Formula; Symmetry; System; Functional; Mean nearest-neighbor separation [Å]; Slab thickness between the outermost nuclei [Å]; Minimum nearest-neighbour distance [Å]
Co₃Fe₅NiPt; P4mm; (110) surface plane, 7.7 Å film; r²SCAN; 2.413; 6.189; 2.302